Computed values

AM05 run on Mg4Pt3Zn (P4/mmm) (remark: doubtful: it includes the strain energy of another functional's geometry) finished: heat of formation = -0.6 eV per atom
r2SCAN+D3(BJ) run on SnHf2Se3Te3 (#156) finished: heat of formation = -1.0 eV per atom
SCAN run on CoRuSi4 (#166) (remark: doubtful: it includes the strain energy of another functional's geometry) finished: heat of formation = -0.3 eV per atom
MS-PBEl run on Hg3Pb2S4Se (#44) (remark: doubtful: it includes the strain energy of another functional's geometry) finished: heat of formation = -0.1 eV per atom
DFT (r2SCAN) run on PdY (#62) finished: heat of formation = -1.0 eV per atom [experiment: PdY (phase not stated): formation enthalpy = -190 kJ/mol (298 K, high temperature calorimetry)]
MACE-MPA-0 (machine-learned potential) run on Pd5Pt2Fe2Mn (#123) finished: heat of formation = -0.1 eV per atom
MACE-MPA-0 (machine-learned potential) run on ScLaSrO4 (#107) finished: heat of formation = -3.4 eV per atom
WC run on In2RuAlO6 (R-3) (remark: doubtful: it includes the strain energy of another functional's geometry) finished: heat of formation = -1.7 eV per atom
hybrid DFT (HSE06) run on W2TaZrC4 (#12) (remark: doubtful: it includes the strain energy of another functional's geometry) finished: heat of formation = -0.4 eV per atom
rev-vdW-DF2 run on TaPtSe4 (P2/m) finished: heat of formation = -0.5 eV per atom
r2SCAN+rVV10 run on C16H8O3 (#19) finished: heat of formation = -0.1 eV per atom
SOGGA11 run on ZnPb4S5 (#166) (remark: doubtful: it includes the strain energy of another functional's geometry) finished: heat of formation = -0.4 eV per atom